{"formula": "breaking of the Si-O bond in Si(OH)3-OH with NH2O⁻ as the aqueous etching species", "case": "3 extra explicit H2O, [etchant] = 1 M, associative pathway", "xc": "ωB97M-V/C-PCM//B3LYP-D4", "remark": "this method missed its lab check; the change with temperature is unreliable", "per-bond log10 TST rate (rate in s⁻¹) for 1 M etchant at T = 80 °C": 2.3}
{"formula": "Si-O bond scission in Si(OH)3-OSn(OH)3 (Sn silicate cluster model) by aqueous F⁻", "case": "3 extra explicit H2O, [etchant] = 1 M, associative pathway", "xc": "ωB97M-V/C-PCM//B3LYP-D4", "remark": "this method missed its lab check; the change with temperature is unreliable; the metal has fewer neighbors than in many solids, so may react far more easily than its film; the metal may hold too few waters; forms with a further bridge, which can be much lower, were left out", "per-bond log10 TST rate (rate in s⁻¹) for 1 M etchant at T = 80 °C": 3.5}
{"formula": "aqueous oxidation of the Si-Si bond of Si(SiH3)(PH2)(OH)-SiH3 (a cluster model of silicon with phosphorus) by HO2⁻", "case": "3 extra explicit H2O, [etchant] = 1 M, multistep oxidation pathway", "xc": "PBE0-D3(BJ)/SMD//B3LYP-D4", "remark": "this method missed its lab check; the change with temperature is unreliable", "per-bond log10 TST rate (rate in s⁻¹) for 1 M etchant at T = 80 °C": 6.2}
{"formula": "NH2O⁻ attack on a Si(OSiH3)2F-OSiH3 cluster representing SiO2 with Si–O bond rupture in aqueous medium", "case": "3 extra explicit H2O, [etchant] = 1 M, associative pathway", "xc": "r2SCAN-D4/SMD//B3LYP-D4", "remark": "this method missed its lab check; the change with temperature is unreliable", "per-bond log10 TST rate (rate in s⁻¹) for 1 M etchant at T = 80 °C": 5.0}
{"formula": "splitting of the silicon model compound SiH(OH)2-SiH3 at the Si-Si bond by the HF2⁻ anion in water", "case": "3 extra explicit H2O, [etchant] = 1 M, associative pathway", "xc": "PBE0-D3(BJ)/SMD//B3LYP-D4", "remark": "this method missed its lab check; the change with temperature is unreliable", "per-bond log10 TST rate (rate in s⁻¹) for 1 M etchant at T = 80 °C": 2.9}
{"formula": "HF2⁻ attack on a Ge(SiH3)(OH)2-SiH3 cluster representing SiGe with Ge–Si bond rupture in aqueous medium", "case": "no further explicit waters, etchant at 1 mol/L, associative path", "xc": "DLPNO-CCSD(T)/CBS//B3LYP-D4 plus ωB97M-V/SMD solvation", "remark": "this method missed its lab check; the change with temperature is unreliable; with so few waters the separated reactants lie too high, so the etchant seems too reactive; ωB97M-V's barriers for Ge and SiGe are far above those from measured etch rates", "per-bond log10 TST rate (rate in s⁻¹) for 1 M etchant at T = 80 °C": -6.3}
{"formula": "oxidation of the Ge–Sn linkage in the GeSn model compound GeH2(OH)–SnH3 with AcOOH in H2O", "case": "extra explicit H2O: 3, etchant: 1 mol/L, mechanism: one-step oxidation", "xc": "r2SCAN-D4/SMD//B3LYP-D4", "remark": "this method missed its lab check; the change with temperature is unreliable; B3LYP-D4 and ωB97M-V disagree, so the saddle may be misplaced", "per-bond log10 TST rate (rate in s⁻¹) for 1 M etchant at T = 80 °C": 1.9}
{"formula": "the aqueous cleavage of the Si-Si bond of SiH2(OH)-SiH2SiH3 (a cluster model of silicon) by HF", "case": "3 further explicit waters, etchant at 1 mol/L, associative path", "xc": "ωB97M-V/C-PCM//B3LYP-D4", "remark": "this method missed its lab check; the change with temperature is unreliable", "per-bond log10 TST rate (rate in s⁻¹) for 1 M etchant at T = 80 °C": -1.0}